Calculated properties

rVV10 predicts that La$_3$Y$_3$Bi$_3$Te$_2$Se (#8) (remark: doubtful: it includes the strain energy of another functional's geometry) has a formation energy per atom of -1.25 eV/atom. RPA@r2SCAN gives half-Heusler ZrIrAs (#216) a formation energy per atom of -0.98 eV/atom. r²SCAN gives InGa5As3Sb3 (P3m1) a formation energy per atom of -0.30 eV/atom. HSE06 gives Ca$_4$BiTe$_2$Br (#139) a formation energy per atom of -1.65 eV/atom.